compound; space group; system; functional; remark; adsorption energy of F by r2SCAN [eV]
tetragonal HfZr5Si4; P4/m; -; r²SCAN; -; -2.906
eta-carbide-type Ti4Ni2O(111) slab; -; slab: large; r²SCAN; -; -3.05
titanium tin carbide MAX phase(11-20) slab; -; slab: large; r²SCAN; -; -3.24
hexagonal MgZr6Sn(0001) slab; P-6m2; -; r²SCAN; -; -3.263
LiHfAl6; Fm-3m; (111) surface, slab: large; r²SCAN; -; -1.921
L21 Co2TiSn(110) slab; -; slab: large; r²SCAN; -; -1.676
spinel Ni2CoO4(100) slab; Fd-3m; -; r²SCAN; -; -0.47
TaW5; Cmmm; -; r²SCAN; -; -1.608
HfTa5C5; C2/m; (010) surface; r²SCAN; -; -1.709
hexagonal MgZr3C2(0001) slab; P63/mmc; -; r²SCAN; -; -3.278
Ti6CN5; C2/m; -; r²SCAN; -; -1.708
monoclinic Hf2CoGe2(20-1) slab; C2/m; -; r²SCAN; -; -2.441
tetragonal Ta3Ru5B2(100) slab; P4/mbm; -; r²SCAN; -; -2.169
tetragonal Ti2CuSb3(110) slab; P-4m2; -; r²SCAN; -; -1.294
tetragonal NbGeSb(001) slab; P4/nmm; -; r²SCAN; -; -0.207
tetragonal HfTiRu2; P4/mmm; -; r²SCAN; -; -2.20
cubic Os2NbGa(110) slab; Fm-3m; -; r²SCAN; -; -1.409
hexagonal ScRu2; P63/mmc; -; r²SCAN; −2.75 eV on another face; -2.521
orthorhombic Zr3CoGa3(010) slab; Cmcm; slab: large; r²SCAN; -; -2.376
MoB; I41/amd; (100) surface, slab: large; r²SCAN; -; -1.734
Ta2Rh3Pd3; Pmmm; (112) surface, slab: large; r²SCAN; -; -1.576
tetragonal ZrTiZn2(001) slab; P4/mmm; -; r²SCAN; -; -2.897
tetragonal Nb3Ga2(211) slab; P4/mbm; -; r²SCAN; -; -2.228
hexagonal Zr2TiAl3(10-10) slab; P63/mmc; -; r²SCAN; -; -2.651